Calculated properties

NbWSSe3 (space group P3m1); r²SCAN+D3(BJ); enthalpy of formation -0.87 eV per atom
α-Cr, neutral vacancy, 32-atom cell; PBEsol; density of electronic states g(E) within roughly 0.4 eV on either side of the Fermi level 0.767 states/eV per atom
O4 Ta1 V1 (space group Cmmm), (1 0 0) surface, 9.9 Å film; LDA; density of electronic states g(E) within roughly 0.2 eV on either side of the Fermi level 0.416 states/eV per atom; DOS spin polarization near E_F 52.00 %; largest single-site spin moment (m_max) 2.119 Bohr magnetons
Cd1 Hg2 Te5 Zn2 (space group Cm), (0 1 0) surface, 6.6 Å film; LDA; valence band maximum below the vacuum level 5.21 eV
Al1 B3 In1 N5 (space group Cm); PBEsol; static dielectric constant 11.5
B1 In3 N4 (space group P-43m); PET-MAD-S 1.6 (machine-learned potential); atomic volume 12.4 Å³/atom
Ge1 O4 Sn1 (space group I41md); PBE; calculated VBM–CBM gap 0.96 eV
Mo1 S1 Te1 (space group P3m1), neutral missing Mo atom (site 2 of 4), 36-atom cell; rev-vdW-DF2; average outward movement of the atoms coordinating the defect site -0.006 angstrom; maximum atomic displacement in the host lattice 0.193 angstrom
C4 Hf1 Ta3 (space group Pm-3m), neutral missing Ta atom, 32-atom cell; r2SCAN; average outward movement of the atoms coordinating the defect site 0.067 angstrom; maximum atomic displacement in the host lattice 0.088 angstrom
Se1 Tl1 (space group P63/mmc), (10-10) surface, 4.5 Å film; PBE+D3(BJ); vacuum work function 5.29 eV
Ga1 In3 P2 Sb2 (space group Cmm2); PBEsol+D3(BJ)+SOC (remark: doubtful: it includes the strain energy of another functional's geometry); formation energy referenced to the P-43m phases of In3GaP4 and In3GaSb4 51.75 meV per atom
Al6 As1 P1 Sb4 (space group C222); PBE; density 3.821 g/cm³; ⟨d_NN⟩ 2.569 angstrom; lattice constant a 6.026 angstrom; b 18.07 angstrom; lattice parameter c 6.026 angstrom; average distance d_avg from P to the 4 nearest atoms 2.460 angstrom
B2 AlCo (space group Pm-3m); PBEsol; atomic volume 11.3 Å³/atom
1T-HfS2 (space group P-3m1), sheet, 4 layers; PBE+D3(BJ); valence band maximum below the vacuum level 6.31 eV
GaAl3B2As5P (space group Cm); PBE; formation energy referenced to the Cm phases of GaAl3B2P6 and GaAl3B2As6 21.53 meV per atom
phenacite-type Ge3N4, (0001) surface, 7.8 Å film; PBE+D3; CBM depth below vacuum 5.21 eV